First-principles data

[WC] trigonal Cd₃HgSeSTe₂ (P3m1, no. 156) (remark: doubtful: it includes the strain energy of another functional's geometry): ΔEf = -0.4 eV atom⁻¹
[DFT (PBEsol)] WMoN2 (P63/mmc): DOS within ~0.2 eV of EF = 0.357 states/eV per atom, G_Hill = 227.6 GPa, Hill-averaged Young's modulus = 573.4 GPa, C11 = 668.6 GPa, C12 = 246.2 GPa, C13 = 236.2 GPa
[PET-OMat-S (machine-learned potential)] monoclinic zinc metastannate (ZnSnO₃) (C2/m, no. 12), uniaxial strain ε = -1% along [010]: energy relative to the unstrained structure = 0.881 meV/atom, uniaxial stress (+ tensile, − compressive) = -2.200 GPa
[DFT (PBEsol)] trigonal Zn₂SeTe (P3m1, no. 156): calculated density = 5.566 g/cm3, mean nearest-neighbour distance = 2.492 Å, lattice parameter along the a axis = 4.135 Å, c-axis length = 6.796 Å, shortest Zn nearest-neighbor distance = 2.443 Å